Calculated properties

DFT (LDA) gives the (010) surface of CaYO2Cl (space group C2/m) (5.9 Å film) an electron affinity of 2.1 eV.
DFT-r2SCAN predicts that a (112̄0) slab of YScCTe (space group P6₃mc, #186) (3.7 Å thin film) has an electron affinity of 2.6 eV.
DFT-r2SCAN predicts that the (001) surface of K2NiF4-type Ca2SiO4 (space group I4/mmm) (17.4 Å film) has an electron affinity of 0.6 eV.
DFT-r2SCAN predicts that a (100) slab of Cs₂TiClBr₅ (space group I4mm, #107) (14.9 Å thin film) has an electron affinity of 4.9 eV.
DFT-PBEsol predicts that the (11-20) surface of InGa3P3As (space group R3m) (4.0 Å film) has an electron affinity of 3.8 eV.
DFT-r2SCAN gives a (001) slab of Na₂TiO₃ (space group C2/c, #15) (5.0 Å thin film) an electron affinity of 0.8 eV.
DFT-HSE06 predicts that a (100) slab of Ba₂PdPH (space group P2₁/m, #11) (13.0 Å thin film) has an electron affinity of 1.2 eV.
DFT-HSE06 gives a (100) slab of In₄GaP₅ (space group I4̄m2, #119) (6.1 Å thin film) an electron affinity of 4.5 eV.
HISS predicts that a sheet of CoSeBr (space group C2/m, #12) (thickness of 4 layers) has an electron affinity of 4.4 eV.
DFT-HSE06 predicts that a (10-11) film of Rb₂HfCl₆ (roughly 12 Å in thickness, a {111} face of the cubic parent, outermost rubidium substituted with potassium) (remark: doubtful: the cells may differ in a second way, such as a distortion that only some of them made, so their differences needn't come from the stated change) has an electron affinity of 2.5 eV.
DFT-PBEsol predicts that a (100) slab of SrTiN₂ (space group P4/nmm, #129) (5.8 Å thin film) has an electron affinity of 1.9 eV.
DFT-r2SCAN predicts that a (010) slab of Al₃BNP₃ (space group Cm, #8) (7.0 Å thin film) has an electron affinity of 4.1 eV.